Simulation summary

RhCu2Al [P4mm] | r2SCAN+rVV10 | volume 12.4 Å³/atom
Ag3NbSeTe3 [R3m] | PET-OMat-S (machine-learned potential) | volume 27.2 Å³/atom
CrTiCN [R3m], at 7.5 GPa | DFT-r2SCAN | volume 9.2 Å³/atom
KRhSe2 [R3m], +3% biaxial strain in the (0001) plane | DFT-r2SCAN | volume 23.8 Å³/atom
TaRh [Cmcm] | DFT-PBEsol | volume 15.8 Å³/atom
MgAl2Se4 [I-42m], +1.5% biaxial strain in the (001) plane | PET-OMAD-S (machine-learned potential) | volume 25.0 Å³/atom
Li3H2F [P-3m1] | PET-MAD-S 1.6 (machine-learned potential) | volume 8.0 Å³/atom
HfRuVN3 [Imm2] | DFT-PBEsol | volume 10.5 Å³/atom
ScGe2 [Cmcm], -1% biaxial strain in the (001) plane | r2SCAN+D3(BJ) | volume 17.7 Å³/atom
Sn2SSeTe2 [P3m1], -1% biaxial strain in the (0001) plane | optB86b-vdW | volume 27.4 Å³/atom
Cd3STe2 [Cmc21] | Stillinger-Weber (force field) | volume 30.6 Å³/atom
MgZnO2 [P-4m2] | BLYP | volume 12.7 Å³/atom
ordered MnS0.4Te0.6 [R3m] | DFT-PBEsol (remark: not the ground state) | volume 25.3 Å³/atom
LaMoN3 [Cmcm] | mBEEF | volume 15.2 Å³/atom
Ba2SrMn2O8 [R-3m], +1.5% biaxial strain in the (0001) plane | r2SCAN+rVV10 | volume 15.1 Å³/atom
HfMoGe [Pnma], +1.5% uniaxial strain along [010] | r2SCAN+D3(BJ) | volume 16.9 Å³/atom
ScAu4In [Cmmm] | DFT-HSE06 | volume 18.5 Å³/atom
Sr3Ti2SnO9 [P-3m1] | rigid-ion Morse (force field) | volume 12.5 Å³/atom
Ca2Y2AgAuSe2Te4 [Amm2] | DFT-r2SCAN | volume 27.6 Å³/atom
Sc2ZrGa [Pmmm] | DFT-PBEsol | volume 20.2 Å³/atom
PtAu [Pm-3m] | DFT-PBEsol | volume 16.0 Å³/atom
ordered Al0.5In0.5GaS2Se [P1] | r2SCAN+D3(BJ) | volume 23.5 Å³/atom
LuAl2Si2 [P-3m1], -1.6% biaxial strain in the (0001) plane | PET-OMat-S (machine-learned potential) | volume 19.1 Å³/atom
ordered Sc0.5Ga0.5N [R-3m] | MACE-MPA-0 (machine-learned potential) | volume 10.5 Å³/atom
PdGaO2 [R-3m] | DFT-r2SCAN | volume 11.3 Å³/atom
La3TeS2 [P-3m1] | PET-OMat-S (machine-learned potential) | volume 28.1 Å³/atom
BeGaAlSe4 [I-4] | DFT-HSE06 | volume 22.5 Å³/atom
H [P63/mmc], at 2 GPa | DFT (LDA) | volume 5.9 Å³/atom
CaGa2Te4 [P-42m] | DFT-r2SCAN | volume 36.9 Å³/atom
PtSi2 [Fm-3m] | MACE-MPA-0 (machine-learned potential) | volume 16.4 Å³/atom
V2GeC MAX phase | PET-OMat-S (machine-learned potential) | volume 11.9 Å³/atom
ordered Sn0.5Si0.5P [I-42d] | r2SCAN+SOC | volume 21.7 Å³/atom